DFT results

the U-Ni-In compound UNi₂In [Fm3̄m] was studied in DFT (r2SCAN), where its density of states N(E) averaged over approximately EF ± 0.2 eV equals 1.406 states/eV per atom and its mean Fermi speed equals 1.956 10⁵ m/s.
The (110) surface of Ta-Ni compound Ta₃Ni₂ [I4/mmm] (8.9 Å thick layer) was studied in OFR2, where its density of states N(E) averaged over approximately EF ± 0.2 eV equals 1.108 states/eV per atom.
Within r2SCAN+rVV10, the (110) surface of Cr-Ir compound CrIr₅ [P4/mmm] (5.7 Å thick layer) is found to have a density of states N(E) averaged over approximately EF ± 0.2 eV of 1.182 states/eV per atom, a degree of spin polarisation around EF of 6.77 % and a maximum local spin moment of 3.282 μB.
Within DFT-PBEsol, the (101) surface of Pd-Zn-In compound Pd₃ZnIn₂ [P4/mmm] (6.0 Å thick layer) is found to have a density of states N(E) averaged over approximately EF ± 0.2 eV of 0.472 states/eV per atom.
Within DFT-PBEsol, the (001) surface of Mg-Ag-Bi compound MgAgBi [P4/nmm] (13.7 Å thick layer) is found to have a density of states N(E) averaged over approximately EF ± 0.2 eV of 0.220 states/eV per atom.
The (110) surface of RuB (ruthenium boride) [I4₁md] (5.0 Å thick layer) was studied in DFT (r2SCAN), where its density of states N(E) averaged over approximately EF ± 0.2 eV equals 0.717 states/eV per atom.
Within hybrid DFT (HSE06), the (010) surface of Pd-Au-Sn compound PdAu₂Sn₄ [C2/m] (8.3 Å thick layer) is found to have a density of states N(E) averaged over approximately EF ± 0.2 eV of 0.417 states/eV per atom.
Fe6Ga [R-3m] was studied in DFT (r2SCAN), where its density of states N(E) averaged over approximately EF ± 0.2 eV equals 0.467 states/eV per atom, its degree of spin polarisation around EF equals -26.43 % and its maximum local spin moment equals 2.776 μB.
Within r2SCAN+rVV10, the (100) surface of ZrAl2Si [I4/mmm] (3.8 Å film) is found to have a density of states N(E) averaged over approximately EF ± 0.2 eV of 0.875 states/eV per atom.
Within hybrid DFT (HSE06), the (110) surface of Y-Ru-Ni compound Y₄RuNi₃ [P4/mmm] (7.1 Å thick layer) is found to have a density of states N(E) averaged over approximately EF ± 0.2 eV of 0.660 states/eV per atom.
The (100) surface of Ca-Zn-Ga-Al compound CaZn₂GaAl [Imm2] (8.1 Å thick layer) was studied in hybrid DFT (HSE06) (remark: doubtful), where its density of states N(E) averaged over approximately EF ± 0.2 eV equals 0.310 states/eV per atom.
The (100) surface of BaMn2C2 [I4/mmm] (8.9 Å film) was studied in DFT-PBEsol, where its density of states N(E) averaged over approximately EF ± 0.2 eV equals 0.770 states/eV per atom, its degree of spin polarisation around EF equals -31.95 % and its maximum local spin moment equals 1.410 μB.
The (001) surface of Ta-Mo compound Ta₅Mo₂ [I4/mmm] (11.4 Å thick layer) was studied in DFT-PBEsol, where its density of states N(E) averaged over approximately EF ± 0.2 eV equals 1.022 states/eV per atom.
Within HSE12+SOC, a slab model of the (100) surface of Mg-Sc-Hf compound MgScHf (thickness ≈ 8 Å) is found to have a density of states N(E) averaged over approximately EF ± 0.2 eV of 0.623 states/eV per atom.
The (010) surface of Na₆CdGe₂ (sodium cadmium germanide) [C2/m] (5.2 Å thick layer) was studied in HSE12s, where its density of states N(E) averaged over approximately EF ± 0.2 eV equals 0.198 states/eV per atom.
In₂SbTe [P4/mmm] was studied in hybrid DFT (HSE06), where its density of states N(E) averaged over approximately EF ± 0.2 eV equals 0.273 states/eV per atom and its mean Fermi speed equals 11.52 10⁵ m/s.
The (11-20) surface of SrMgAg2In2 [P-3m1] (9.4 Å film) was studied in DFT-PBEsol (remark: doubtful), where its density of states N(E) averaged over approximately EF ± 0.2 eV equals 0.580 states/eV per atom.
The (001) surface of Hf₂CuSi₄ (hafnium copper silicide) [Cmcm] (5.5 Å thick layer) was studied in hybrid DFT (HSE06) (remark: doubtful), where its density of states N(E) averaged over approximately EF ± 0.2 eV equals 0.440 states/eV per atom.
Within DFT (LDA), the (100) surface of CaNiSi3 [I4mm] (6.1 Å film) is found to have a density of states N(E) averaged over approximately EF ± 0.2 eV of 0.532 states/eV per atom.
V₃Si₂ (vanadium silicide) [P4/mbm] was studied in optB86b-vdW, where its density of states N(E) averaged over approximately EF ± 0.2 eV equals 0.890 states/eV per atom.
the Zr-In-Sn compound ZrInSn [Cmcm] was studied in hybrid DFT (HSE06), where its density of states N(E) averaged over approximately EF ± 0.2 eV equals 0.421 states/eV per atom.
Within vdW-DF-cx, the (010) surface of Nb3CN2 [P21] (15.6 Å film) is found to have a density of states N(E) averaged over approximately EF ± 0.2 eV of 0.364 states/eV per atom.
Within DFT-PBEsol, the (100) surface of La-Rh-Au compound La₃RhAu [Cmcm] (8.2 Å thick layer) is found to have a density of states N(E) averaged over approximately EF ± 0.2 eV of 1.130 states/eV per atom.
A slab model of the (0001) surface of Ba-Pb compound BaPb₃ (thickness ≈ 14 Å) was studied in DFT-PBEsol, where its density of states N(E) averaged over approximately EF ± 0.2 eV equals 0.454 states/eV per atom.